Compound  Symmetry  Case  Method  Result  expt.
InSb2Te4  -  2D sheet  HSE06+D3(BJ)  calculated E_gap 0.00 eV  -
V2SnSb  Pmmm  (1+1) SL  r2SCAN-L  density of states within about 0.4 eV of the Fermi energy 0.719 states/eV per atom  -
wurtzite cadmium(II) sulfide  P6_3mc  -  HSE06  G_Hill 18.66 GPa; E_VRH 50.72 GPa; C11 86.33 GPa; C12 50.27 GPa; C13 42.71 GPa; C33 94.77 GPa  shear modulus 15 GPa, Young's modulus 45 GPa, C11 85.65 GPa (hexagonal, single crystal, constant electric field), C12 54 GPa (greenockite, single crystal, 298 K), C13 46.2 GPa (hexagonal, single crystal, constant electric field), C33 93.8 GPa (wurtzite, 300 K)
Ta4Nb2Mo3W3  R-3m  (1+1) SL  PBEsol  cell volume per atom 17.2 Å^3/atom  -
TiVB2  P2_1/c  (2+2) SL  r²SCAN  cell volume per atom 9.8 Å^3/atom  -
Sn2Ge2SeSTe2  Pc  2 + 2 superlattice  HSE06  ΔHf -0.20 eV per atom  -
FeReAu2Ga4  Pmm2  (1+1) SL  r²SCAN  density of states within about 0.4 eV of the Fermi energy 0.490 states/eV per atom; spin polarization ratio near the Fermi energy -29.51 %; maximum local spin moment 2.759 μ_B  -
PtAuAg2  R-3m  1 + 1 superlattice  r²SCAN  cell volume per atom 16.7 Å^3/atom  -